- CdZnTe2 (R3m), (0001) in-plane biaxial strain of +1%: PBE+rVV10L electron effective mass 0.06 electron masses